Calculated properties

According to r²SCAN+rVV10, a C atom (in C4H10AlO; bonded to 3 H and Al) of the adsorbed product of the step N-H* + AlMe2(OiPr) → N-AlMe(OiPr)* + CH4 on Si3N4(0001) (β phase, NH2: 6.0 nm⁻², NH: 6.0 nm⁻²) (coverage 0.67 per nm²) (remark: the product may have lower forms) has a shortest bond length C-H of 1.09 Å, a longest bond length C-H of 1.10 Å, a bond length C-Al of 2.00 Å and a height above the adsorbate-free surface's top heavy atom of 1.9 Å.

According to r²SCAN+rVV10, a C atom (in a molecule with no bond to the surface; bonded to 2 H and 2 C; one of 2 alike) of intact adsorbed BuPO3H2 on amorphous SiO2 with 4.1 OH groups/nm² (coverage 0.69 per nm²) (remark: one small patch, and a learned potential made the glass; the surface is metastable, as it has a lower form) has a shortest bond length C-H of 1.09 Å, a longest bond length C-H of 1.10 Å, a bond length C-C of 1.52 Å and a height above the adsorbate-free surface's top heavy atom of 0.0 Å.

At the r²SCAN+rVV10 level, a C atom (in C2H6N; bonded to 3 H and N; one of 2 alike) of the adsorbed product of the step Hf(NMe2)4 → Hf(NMe2)3* + NMe2* on bare GaN (10-10) substrate (coverage 1.01 per nm²) (remark: the product may have lower forms) shows a shortest bond length C-H of 1.08 Å, a longest bond length C-H of 1.10 Å, a bond length C-N of 1.47 Å and a height above the adsorbate-free surface's top heavy atom of 2.3 Å.

According to r²SCAN+rVV10, a C atom (in C6H16HfN2; bonded to 3 H and N; C-N 1.47 Å) of the adsorbed product of the step O-H* + O-Hf(NEtMe)3* → (O)2Hf(NEtMe)2* + HNEtMe (earlier: Hf(NEtMe)4 binds at O-H and loses NEtMe as HNEtMe) on surface-hydroxylated m-HfO2(-111) (2.3 OH_t and 2.3 OH_br per nm²) (coverage 0.76 per nm²) (remark: the product may have lower forms) has a shortest bond length C-H of 1.09 Å, a longest bond length C-H of 1.10 Å and a height above the adsorbate-free surface's top heavy atom of 1.3 Å.

According to r²SCAN+rVV10, a C atom (in CH3; bonded to 3 H, and to 3 Mo of the surface) of reacted AlHMe2 (split into CH3Al (on Mo), H (on Mo) and CH3 (on Mo)) on bare Mo(110) slab (coverage 0.89 per nm²) (remark: other products may be lower) has a shortest bond length C-H of 1.11 Å, a longest bond length C-H of 1.12 Å, a shortest bond length C-Mo (to the surface) of 2.29 Å, a longest bond length C-Mo (to the surface) of 2.43 Å and a height above the adsorbate-free surface's top heavy atom of 1.8 Å.

At the r²SCAN+rVV10 level, a C atom (bonded to 3 H and In; one of 3 alike) of intact adsorbed InMe3 on bare TiN (100) substrate (coverage 0.86 per nm²) shows a shortest bond length C-H of 1.09 Å, a longest bond length C-H of 1.10 Å, a bond length C-In of 2.19 Å and a height above the adsorbate-free surface's top heavy atom of 2.9 Å.

At the r²SCAN+rVV10 level, a C atom (in C3H8N; bonded to 2 H, N and C) of the adsorbed product of the step Hf(NEtMe)4 → Hf(NEtMe)3* + NEtMe* on clean (0001)-oriented α-Al2O3 surface (coverage 0.73 per nm²) (remark: the product may have lower forms) shows a shortest bond length C-H of 1.09 Å, a longest bond length C-H of 1.11 Å, a bond length C-N of 1.44 Å, a bond length C-C of 1.53 Å and a height above the adsorbate-free surface's top heavy atom of 3.0 Å.

According to r²SCAN+rVV10, a C atom (in CH3; bonded to 3 H, and to Al and 2 Ni of the surface) of reacted ZnMe2 (split into CH3Zn (on Al and Ni) and CH3 (on Al and Ni)) on bare NiAl (110) substrate (coverage 1.08 per nm²) (remark: other products may be lower) has a shortest bond length C-H of 1.10 Å, a longest bond length C-H of 1.11 Å, a bond length C-Al (to the surface) of 2.17 Å, a shortest bond length C-Ni (to the surface) of 2.23 Å, a longest bond length C-Ni (to the surface) of 2.24 Å and a height above the adsorbate-free surface's top heavy atom of 1.6 Å.

According to r²SCAN+rVV10, a C atom (bonded to 3 H and N; one of 8 alike) of intact adsorbed Sn(NMe2)4 on bare Rh(111) slab (coverage 1.01 per nm²) (remark: partly dissociated, with a bond stretched by over 18%; at best metastable, as a reacted form is lower) has a shortest bond length C-H of 1.09 Å, a longest bond length C-H of 1.10 Å, a bond length C-N of 1.45 Å and a height above the adsorbate-free surface's top heavy atom of 5.0 Å.

At the r²SCAN+rVV10 level, a C atom (bonded to 3 H and Pt, and to Ti of the surface) of intact adsorbed Pt(MeCp)Me3 on bare, unpassivated (001) surface of the C54 polymorph of TiSi2 (coverage 0.64 per nm²) (remark: the thin slab distorts; the surface is metastable, as it has a lower form; partly dissociated, with a bond stretched by over 18%; at best metastable, as a reacted form is lower) shows a shortest bond length C-H of 1.09 Å, a longest bond length C-H of 1.12 Å, a bond length C-Pt of 2.10 Å, a bond length C-Ti (to the surface) of 2.23 Å and a height above the adsorbate-free surface's top heavy atom of 2.2 Å.

At the r²SCAN+rVV10 level, a C atom (in C2H4O2; bonded to 3 H and C) of reacted acetic acid (inserted into a surface Si-Si bond) on Si(100)-(2×1), with one OH and one H on each dimer, and every OH on the same side of the row (coverage 0.85 per nm²) (remark: other products may be lower) shows a shortest bond length C-H of 1.09 Å, a longest bond length C-H of 1.10 Å, a bond length C-C of 1.52 Å and a height above the adsorbate-free surface's top heavy atom of 1.3 Å.

According to r²SCAN+rVV10, a C atom (in C12H13Ru; bonded to 2 H and 2 C; one of 2 alike) of reacted (benzene)(1,3-cyclohexadiene)ruthenium (split into C12H13Ru (on Ru) and H (on Ru)) on bare Ru(0001) slab (coverage 0.99 per nm²) (remark: other products may be lower) has a shortest bond length C-H of 1.09 Å, a longest bond length C-H of 1.10 Å, a shortest bond length C-C of 1.52 Å, a longest bond length C-C of 1.53 Å and a height above the adsorbate-free surface's top heavy atom of 4.3 Å.

At the r²SCAN+rVV10 level, a C atom (in C4H10NSi; bonded to 2 H, N and C; one of 2 alike) of reacted SiH3(NEt2) (split into C4H10NSi (on Ir) and 3 × H (on Ir)) on bare Ir(111) slab (coverage 0.98 per nm²) (remark: other products may be lower) shows a shortest bond length C-H of 1.09 Å, a longest bond length C-H of 1.10 Å, a bond length C-N of 1.47 Å, a bond length C-C of 1.52 Å and a height above the adsorbate-free surface's top heavy atom of 4.0 Å.

According to r²SCAN+rVV10, a C atom (in C2H6Al; bonded to 3 H and Al; one of 2 alike) of reacted AlMe3 (split into C2H6Al (on O) and CH3 (on Ga)) on amorphous InGaZnO4 with 6.9 OH groups/nm² (coverage 0.86 per nm²) (remark: one small patch, and a learned potential made the glass; the surface is metastable, as it has a lower form; other products may be lower) has a shortest bond length C-H of 1.09 Å, a longest bond length C-H of 1.10 Å, a bond length C-Al of 1.97 Å and a height above the adsorbate-free surface's top heavy atom of 1.3 Å.

At the r²SCAN+rVV10 level, a C atom (in C6H15O3Si; bonded to 3 H and C; one of 3 alike) of reacted Si(OEt)4 (split into C6H15O3Si (on Al and Ru) and C2H5O (on Al and Ru)) on bare RuAl (110) substrate (coverage 1.00 per nm²) (remark: other products may be lower) shows a shortest bond length C-H of 1.09 Å, a longest bond length C-H of 1.11 Å, a bond length C-C of 1.51 Å and a height above the adsorbate-free surface's top heavy atom of 3.3 Å.

According to r²SCAN+rVV10, a C atom (bonded to 2 H and 2 C; one of 2 alike) of intact adsorbed tricarbonyl(1,3-cyclohexadiene)ruthenium on bare Cu(111) slab (coverage 1.14 per nm²) (remark: at best metastable, as a reacted form is lower) has a shortest bond length C-H of 1.09 Å, a longest bond length C-H of 1.10 Å, a shortest bond length C-C of 1.51 Å, a longest bond length C-C of 1.53 Å and a height above the adsorbate-free surface's top heavy atom of 4.7 Å.

According to r²SCAN+rVV10, a C atom (in C2H3O2; bonded to 3 H and C) of reacted acetic acid (split into C2H3O2 (on Zr) and H (on O)) on hydroxylated (-111) face of monoclinic-phase ZrO2 bearing 4.5 bridging OH groups per square nanometer (coverage 0.75 per nm²) (remark: other products may be lower) has a shortest bond length C-H of 1.09 Å, a longest bond length C-H of 1.10 Å, a bond length C-C of 1.51 Å and a height above the adsorbate-free surface's top heavy atom of 1.4 Å.

According to r²SCAN+rVV10, a C atom (in C8H8O2Ru; bonded to 2 H and 2 C; one of 2 alike) of reacted tricarbonyl(1,3-cyclohexadiene)ruthenium (split into C8H8O2Ru (on W) and CO (on W)) on bare W(110) (coverage 0.88 per nm²) (remark: other products may be lower) has a shortest bond length C-H of 1.09 Å, a longest bond length C-H of 1.10 Å, a shortest bond length C-C of 1.51 Å, a longest bond length C-C of 1.53 Å and a height above the adsorbate-free surface's top heavy atom of 4.7 Å.

According to r²SCAN+rVV10, a C atom (bonded to 3 H and Al; one of 2 alike) of gaseous hydridodimethylaluminium (AlHMe2) (isolated molecule) has a shortest bond length C-H of 1.09 Å, a longest bond length C-H of 1.10 Å and a bond length C-Al of 1.95 Å.

According to r²SCAN+rVV10, a C atom (bonded to 3 H and C; the higher in binding energy of 2 such; one of 2 alike) of gaseous tris(isopropylcyclopentadienyl)lanthanum (La(iPrCp)3) (isolated molecule) has a shortest bond length C-H of 1.09 Å, a longest bond length C-H of 1.10 Å and a bond length C-C of 1.53 Å.